First-principles data

crystal & symmetry & method & lowest zone-center optical phonon frequency (negative if imaginary) [1/cm] \\
\hline
Pb$_{3}$CdSeTe$_{3}$ & Cm, monoclinic & PET-OMat-S (machine-learned potential) & 37.80 \\
Sn$_{4}$Ge$_{2}$S$_{3}$Te$_{3}$ & P2/m, monoclinic & PET-MAD-S 1.6 (machine-learned potential) & -125.9 \\
YbPd$_{2}$Pt & P4/mmm, tetragonal & HSE & 94.47 \\
BaTa$_{2}$As$_{2}$O$_{11}$ & R$\bar{3}$m, rhombohedral & SevenNet-l3i5 (machine-learned potential) & -64.29 \\
Mo$_{3}$Ru$_{4}$Co & Cmm2, orthorhombic & MACE-MPA-0 (machine-learned potential) & 53.53 \\
PdCo$_{7}$Ge$_{4}$ & P$\bar{3}$m1, trigonal & MACE-MPA-0 (machine-learned potential) & 67.52 \\
BaZr$_{4}$O$_{9}$ & Pmmn, orthorhombic & rigid-ion Morse (force field) & 24.04 \\
V$_{3}$Hf$_{4}$Ga & Pmmm, orthorhombic & MACE-MPA-0 (machine-learned potential) & 47.14 \\
Nb2Au3 & I4/mmm & PET-MAD-S 1.6 (machine-learned potential) & 57.21 \\
MgTaPt$_{2}$ & Fm$\bar{3}$m, cubic & r²SCAN & 13.72 \\
Sn5Se4Te & Immm & PET-OMat-S (machine-learned potential) & -48.48 \\
Pb2CdSnS4 & R-3m & SevenNet-l3i5 (machine-learned potential) & 32.57 \\